Task: estimate the GGA-PBE result for a (100)-oriented surface of C54-TiSi2 (3.6 Å film).
Answer: WF 4.0 eV
Experimentally, TiSi2 (Fddd) has a work function of 3.95 eV.

Task: estimate the GGA-PBE result for a (11-20)-cut slab of ordered Mg0.5Zn0.5O (about 8 Å thick ({110} on the underlying cubic axes)).
Answer: VBM depth below vacuum 5.5 eV